GGA-PBEsol gives ordered MgCo₅As₁.₅P₀.₅ [C2, No. 5] an average Co-site bond length (first coordination sphere) of 2.455 Å.